Compound & System & Functional & Remark & Minimum O(molecule)–Ti(surface) distance [Å] & Height of the precursor's Ru relative to the undisturbed layer's topmost non-H atom [Å] & Adsorbate net charge from Bader analysis [e] \\
\hline
pristine (100) surface of TiN & tricarbonyl(trimethylenemethane)ruthenium adsorbed on a full inhibitor layer of benzenethiol (bound by PhSH → C6H5S* + ½ H2; 2.8 per nm²), less one molecule per cell,, 1.78 nm² cell & r2SCAN+rVV10 & its electronic state is in doubt & 2.33 & 1.9 & -0.05 \\